Simulation summary

Within r²SCAN, ZnTh2N2(001) (I4/mmm, #139) (remark: on the Th side of (001), next to Th) is found to have a dissociative adsorption barrier of gas-phase CH4 (r2SCAN) of 0.84 eV, a r2SCAN transition-state energy for CH4 dissociation of 0.84 eV and a r2SCAN dissociative adsorption energy of CH4 (adjacent fragments) of -0.67 eV. TaNbSi(101) (Fmmm, #69) was studied in r²SCAN (remark: on (101), next to Nb), where its dissociative adsorption barrier of gas-phase CH4 (r2SCAN) equals 0.05 eV, its DFT-r2SCAN reaction barrier for CH4 dissociation from the adsorbed molecular precursor equals 0.37 eV and its r2SCAN transition-state energy for CH4 dissociation equals 0.05 eV. Within r²SCAN, the (112) surface of PaNiRhGa2 (P4/nmm) (remark: on (112), C next to Pa, H to Pa and Rh) is found to have a dissociative adsorption barrier of gas-phase CH4 (r2SCAN) of 0.52 eV, a DFT-r2SCAN reaction barrier for CH4 dissociation from the adsorbed molecular precursor of 0.81 eV, a r2SCAN transition-state energy for CH4 dissociation of 0.52 eV and a r2SCAN dissociative adsorption energy of CH4 (adjacent fragments) of -0.21 eV. Within r²SCAN, the (010) surface of La3Ru (Pnma) (remark: on (010), C next to La, H to La and Ru) is found to have a dissociative adsorption barrier of gas-phase CH4 (r2SCAN) of 0.83 eV, a DFT-r2SCAN reaction barrier for CH4 dissociation from the adsorbed molecular precursor of 0.93 eV, a r2SCAN transition-state energy for CH4 dissociation of 0.83 eV and a r2SCAN dissociative adsorption energy of CH4 (adjacent fragments) of -0.55 eV. Within r²SCAN, Zr2Nb3AlGeSi2(101) (Pnma, #62) (remark: on (101), next to Nb and Zr) is found to have a dissociative adsorption barrier of gas-phase CH4 (r2SCAN) of 0.09 eV, a DFT-r2SCAN reaction barrier for CH4 dissociation from the adsorbed molecular precursor of 0.41 eV and a r2SCAN transition-state energy for CH4 dissociation of 0.09 eV. Within r²SCAN, Ba2HfZrN4(001) (Pmma, #51) (remark: on (001), C next to Ba, H to Ba and N) is found to have a dissociative adsorption barrier of gas-phase CH4 (r2SCAN) of 0.38 eV, a DFT-r2SCAN reaction barrier for CH4 dissociation from the adsorbed molecular precursor of 0.51 eV and a r2SCAN transition-state energy for CH4 dissociation of 0.38 eV. Within r²SCAN, Rh7Ga2As3(0001) (R-3m, #166) (remark: on the second side of (0001), next to Rh) is found to have a dissociative adsorption barrier of gas-phase CH4 (r2SCAN) of 0.66 eV, a DFT-r2SCAN reaction barrier for CH4 dissociation from the adsorbed molecular precursor of 0.82 eV, a r2SCAN transition-state energy for CH4 dissociation of 0.66 eV and a r2SCAN dissociative adsorption energy of CH4 (adjacent fragments) of 0.42 eV. Sr6ZrO8(111) (Fm-3m, #225) was studied in r²SCAN (remark: on (111), C nearest to Sr, H to O), where its dissociative adsorption barrier of gas-phase CH4 (r2SCAN) equals 0.20 eV. Within r²SCAN, the (511) surface of PtIn32Sb31 (Cm) (remark: on the PtIn16Sb15 side of (511), next to Pt) is found to have a dissociative adsorption barrier of gas-phase CH4 (r2SCAN) of 0.51 eV, a DFT-r2SCAN reaction barrier for CH4 dissociation from the adsorbed molecular precursor of 0.68 eV, a r2SCAN transition-state energy for CH4 dissociation of 0.51 eV and a r2SCAN dissociative adsorption energy of CH4 (adjacent fragments) of 0.00 eV. Within r²SCAN, Nb2HgZn5(112) (P4/mmm, #123) (remark: on (112), next to Nb) is found to have a dissociative adsorption barrier of gas-phase CH4 (r2SCAN) of 0.16 eV, a DFT-r2SCAN reaction barrier for CH4 dissociation from the adsorbed molecular precursor of 0.56 eV and a r2SCAN transition-state energy for CH4 dissociation of 0.16 eV. Within r²SCAN, HfNi6InGa6(11-20) (R-3m, #166) (remark: on the HfNi2InGa2 side of (11−20), C next to Hf, H to Hf and Ni) is found to have a dissociative adsorption barrier of gas-phase CH4 (r2SCAN) of 0.32 eV, a DFT-r2SCAN reaction barrier for CH4 dissociation from the adsorbed molecular precursor of 0.64 eV, a r2SCAN transition-state energy for CH4 dissociation of 0.32 eV and a r2SCAN dissociative adsorption energy of CH4 (adjacent fragments) of -0.24 eV. Ni13OsZn6Ga4(001) (P1, #1) was studied in r²SCAN (remark: on the Ni3OsZnGa3 side of (001), next to Os), where its dissociative adsorption barrier of gas-phase CH4 (r2SCAN) equals 0.49 eV and its r2SCAN transition-state energy for CH4 dissociation equals 0.49 eV.